Simulation summary

Compound & Symmetry & Case & Theory & Result \\
\hline
Sr$_{3}$SbO$_{6}$ & R$\bar{3}$, #148 & - & TM & density of states within about 0.4 eV of the Fermi energy 0.844 states/eV per atom \\
(100)-oriented SnCd$_{2}$SiP$_{4}$ surface & I$\bar{4}$, #82 & film 14.4 angstroms in thickness & SevenNet-l3i5 (machine-learned potential) & surface formation energy 0.65 J m-2 \\